First-principles data

With MACE-MPA-0 (machine-learned potential), we obtain for AuMn4Ta in F-43m a minimum optical phonon frequency ω_min at the Γ point (imaginary modes negative) of 63.81 cm⁻¹.
Calculations on AlNi6Zr in P4/mmm with GGA-PBEsol yield a minimum optical phonon frequency ω_min at the Γ point (imaginary modes negative) of 137.6 cm⁻¹.
Calculations on O8SiSn3 in I-42m with GGA-PBEsol yield a minimum optical phonon frequency ω_min at the Γ point (imaginary modes negative) of -63.82 cm⁻¹, a direction-averaged optical dielectric constant of 5.095 and a n_avg (long-wavelength limit, mean over directions) of 2.257.
Calculations on Ni3Pd in I4/mmm with GGA-PBEsol yield a minimum optical phonon frequency ω_min at the Γ point (imaginary modes negative) of 124.6 cm⁻¹.
Calculations on FeHf2In in P4/mmm with GGA-PBEsol yield a minimum optical phonon frequency ω_min at the Γ point (imaginary modes negative) of 56.97 cm⁻¹.
Calculations on VMoP2 in P63/mmc with PET-OMat-S (machine-learned potential) yield a minimum optical phonon frequency ω_min at the Γ point (imaginary modes negative) of 130.2 cm⁻¹.
Calculations on RbTlSc2Se4 in P-6m2 with GAM yield a minimum optical phonon frequency ω_min at the Γ point (imaginary modes negative) of 30.40 cm⁻¹, a direction-averaged optical dielectric constant of 7.527 and a n_avg (long-wavelength limit, mean over directions) of 2.744.
Calculations on COS in R3m (at 0.5 GPa) with PET-OMat-S+D3(BJ) (machine-learned potential) yield a minimum optical phonon frequency ω_min at the Γ point (imaginary modes negative) of 124.0 cm⁻¹.
Calculations on GaPtS8W4 in F-43m with GGA-PBEsol yield a minimum optical phonon frequency ω_min at the Γ point (imaginary modes negative) of 96.78 cm⁻¹.
Calculations on GeIr2Ni2Si in P4mm with GGA-PBEsol yield a minimum optical phonon frequency ω_min at the Γ point (imaginary modes negative) of 75.77 cm⁻¹.
Calculations on In3La4Mg in R-3m with GGA-PBEsol yield a minimum optical phonon frequency ω_min at the Γ point (imaginary modes negative) of 54.62 cm⁻¹.
Calculations on Y4SeO2 in R-3m with MACE-MPA-0 (machine-learned potential) yield a minimum optical phonon frequency ω_min at the Γ point (imaginary modes negative) of 67.83 cm⁻¹.
Calculations on Br2GeI2Rb2 in I4/mmm with GGA-PBEsol yield a minimum optical phonon frequency ω_min at the Γ point (imaginary modes negative) of 32.02 cm⁻¹.
Calculations on CoCu6 in C2/m with EAM (force field) yield a minimum optical phonon frequency ω_min at the Γ point (imaginary modes negative) of 104.9 cm⁻¹.
Calculations on Cl3CsLi2 in P-4m2 with SevenNet-0 (machine-learned potential) yield a minimum optical phonon frequency ω_min at the Γ point (imaginary modes negative) of 58.66 cm⁻¹.
With GGA-PBEsol, we obtain for Hf3O8Zr in P-4m2 (-3% isotropic strain within the (110) plane) a minimum optical phonon frequency ω_min at the Γ point (imaginary modes negative) of 59.75 cm⁻¹, a direction-averaged optical dielectric constant of 5.329 and a n_avg (long-wavelength limit, mean over directions) of 2.308.